r2SCAN predicts that a neutral O interstitial defect in trigonal In₄GaAlN₆ [P3] (36-atom cell, chemical potentials of the pure elements) has an E_f of 0.4 eV.